With HISS, we obtain for F on O's site in amorphous InGaZnO4 (cooled at 3 K/ps) (at an O site originally bonded to Zn at 1.96 Å, Ga at 2.02 Å, In at 2.19 Å, In at 2.26 Å) (remark: a learned potential made the glass; not checked against measurements; one site in one model) a ΔE for filling V_O with ½F2 (q = 0 → +1, E_F = E_CBM, negative if favorable) of -4.99 eV and a ΔE for filling V_O with ½F2 (q = +2 → +1, E_F = E_CBM, negative if favorable) of -4.93 eV.